Calculated properties

Formula  Symmetry  System  Functional  Remark  Lowest phonon scattering resonance frequency (sharp or broad) from phase-shift analysis [THz]
3C-SiC  F-43m  Li on C's site, charge +1, 2 unpaired electrons, Li relaxed off the site, like an interstitial beside a vacancy  PBEsol (partly with r2SCAN force constants) + T-matrix  not checked against measurements; the defect's scattering is probably a little low; a charged defect's resonance can depend on the cell's size; leaves out scattering by the defect's spin or reorientation; from a small supercell, whose images affect the defect strongly; rough, as an atom is too loosely held to be harmonic; sensitive to a small gap between the defect's levels  0.85
ZnInGaO₄  R3m  erbium atom occupying an indium lattice site, ordered structure, neutral charge state  HSE06 (partly with r2SCAN force constants) + T-matrix  not checked against measurements; the real, disordered material conducts heat much less well  1.9